- α-cristobalite SiO2(101) with 4.9 single silanols per nm², band of the rock of CH3 bonded to Si (mixed with the antisymmetric Si-C stretch of CH3 bonded to Si; the 2nd highest in wavenumber of 3 such; 2 modes per cell) at the reacting site before the step O-SiMe3* + MgCp2 → O-Mg(C5H5)* + Si(C5H5)Me3 (earlier: SiMe3(NMe2) binds at O-H and loses NMe2 as HNMe2), 1.6 nm² cell: PBEsol (remark: not checked against measurements; rough, from few k-points) infrared intensity (per cell, summed over both in-plane directions) 97 km/mol
- adsorbate-free Si(001)-(2x1), band of the rock of GeH2 bonded to Ge (mixed with the wag of H bonded to Ge and Si; rock of GeH2 bonded to two Ge; one mode per cell) at the reacting site after the step Ge2H6(g) → Ge2H5* + H* (at the two atoms of one dimer (bare Si and bare Ge)), slab model with a cell area of 2.4 nm²: rev-vdW-DF2 (remark: not checked against measurements; the product may have lower forms) infrared intensity (per cell, field normal to the surface) 0.1 km/mol
- β-Si$_{3}$N$_{4}$(0001) surface terminated with 6.0 NH$_{2}$ and 6.0 NH per nm², band of the antisymmetric C-H stretch of CH2 bonded to two C (one mode per cell) at the reacting site after the step Ru(chd)(CO)3 → Ru(chd)(CO)2* + CO (chd = 1,3-cyclohexadiene), slab model with a cell area of 1.5 nm²: rev-vdW-DF2 (remark: not checked against measurements; the product may have lower forms) infrared intensity (per cell, field normal to the surface) 11 km/mol
- clean (0001) surface of ruthenium, band of the skeletal bend at N bonded to two C and two Ru (mixed with the rock of CH3 bonded to N; the higher in wavenumber of 2 such; one mode per cell) at the reacting site before the step SiMe3* → SiMe2* + Me* (earlier: SiMe3(NMe2) dissociates at its bond to NMe2), slab model with a cell area of 1.0 nm²: rev-vdW-DF2 (remark: not checked against measurements) infrared intensity (per cell, field normal to the surface) 0.0 km/mol
- a-InGaZnO$_{4}$ (6.9 OH/nm²), band of the bend of OH bonded to Ga and In (the 3rd highest in wavenumber of 4 such; 2 modes per cell) at the reacting site before the step O-H* + O-AlCl2* → (O)2AlCl* + HCl (earlier: AlCl3 monomer binds at O-H and loses Cl as HCl), slab model with a cell area of 1.2 nm²: PBEsol (remark: not checked against measurements; one small patch, and a learned potential made the glass; other bonds also changed, which the equation doesn't show; rough, from few k-points) infrared intensity (per cell, summed over both in-plane directions) 210 km/mol
- AlN(0001), with OH on three in four of the top Al atoms and H2O on the rest, band of the Al-O stretch of OH bonded to Al (mixed with the motion of the slab's own bonds; the lower in wavenumber of 2 such; 8 modes per cell), 1.0 nm² cell: r²SCAN+rVV10 (remark: not checked against measurements; the slab has an unscreened polarization field; noisy force constants) infrared intensity (per cell, field normal to the surface) 7.4 km/mol
- hydroxylated m-HfO$_{2}$(-111) surface (OH coverage: 2.3 nm⁻² terminal, 2.3 nm⁻² bridging), band of the symmetric Mo-O stretch of O bonded to Hf and Mo (one mode per cell) at the reacting site before the step O-H* + O-MoO2Cl* → (O)2MoO2* + HCl (earlier: MoO2Cl2 binds at O-H and loses Cl as HCl), slab model with a cell area of 1.3 nm²: rev-vdW-DF2 (remark: not checked against measurements; other bonds also changed, which the equation doesn't show) infrared intensity (per cell, field normal to the surface) 24 km/mol
- clean (110) surface of molybdenum, band of the antisymmetric Mo-C stretch of C bonded to three Mo and O (mixed with the skeletal bend at C bonded to three Mo and O; one mode per cell) at the reacting site after the step CoCp(CO)2 → Co(C5H5)(CO)* + CO*, slab model with a cell area of 1.1 nm²: rev-vdW-DF2 (remark: not checked against measurements; the product may have lower forms) infrared intensity (per cell, field normal to the surface) 0.1 km/mol